DFT results

DFT (PBEsol) run on tetragonal SnMoO4 (space group I4_1md) (remark: not the ground state) finished: E_f = -1.7 eV atom⁻¹
r2SCAN+D3(BJ) run on rhombohedral Li3CuCl4 (space group R3m) finished: E_f = -1.7 eV atom⁻¹
hybrid DFT (HSE06) run on tetragonal La3Ni2N3P2 (space group I4/mmm) (remark: doubtful: it includes the strain energy of another functional's geometry) finished: E_f = -1.3 eV atom⁻¹
r2SCAN+SOC run on hexagonal ScRhGe (space group P-62m) finished: E_f = -1.1 eV atom⁻¹
rev-vdW-DF2 run on monoclinic HfTiSnSe5S (space group Cm) finished: E_f = -1.0 eV atom⁻¹
DFT (PBEsol) run on monoclinic Pd8Sn3Pb (space group Pm) finished: E_f = -0.5 eV atom⁻¹
DFT (r2SCAN) run on K3InBr4 (space group I4/mmm) finished: E_f = -1.8 eV atom⁻¹
DFT (PBEsol) run on ZrMnPt2 (space group I-4m2) finished: E_f = -0.7 eV atom⁻¹